Computed values

- Ca3Rh2Sb3 [Cmcm]: r2SCAN meta-GGA total magnetic moment per atom 0.00 Bohr magnetons per atom